{"formula": "paratellurite (TeO2)", "case": "manganese replacing tellurium (Mn_Te)", "xc": "r2SCAN", "μ_Mn in the PAW sphere at defect charge state q = 0 [μ_B]": 2.69, "μ_Mn in the PAW sphere at defect charge state q = -1 [μ_B]": 3.62, "μ_Mn in the PAW sphere at defect charge state q = -2 [μ_B]": 4.46}